First-principles data

According to r²SCAN, Y replacing La (YLa) in rhombohedral perovskite LaAlO3 (remark: this charge state isn't settled) has a closest yttrium–oxygen distance, charge state +1 of 2.38 Å and an Y displacement from the ideal lattice site, charge state +1 of 0.16 Å.